First-principles data

r²SCAN gives the N_O defect in α-Ga2O3 (R-3c) (remark: this charge state isn't settled) an on-site magnetic moment of N in the 0 charge state, integrated over the PAW sphere of 0.54 μB.
r²SCAN predicts that the N_i defect in α-quartz SiO2 (remark: the spin is unsure; a lower state may be missing) has an on-site magnetic moment of N in the +2 charge state, integrated over the PAW sphere of 0.33 μB and an on-site magnetic moment of N in the 0 charge state, integrated over the PAW sphere of 0.24 μB.